compound & system & functional & remark & segregation energy at the most favourable site relative to the corresponding bulk MoSi$_2$ site, negative if bound [eV] \\
\hline
Si-site Mo in the (112)[1-10] symmetric tilt GB of MoSi$_2$ (C11b) & segregant areal density 1.22 nm^-2 & PBEsol & not checked against measurements & -2.71 \\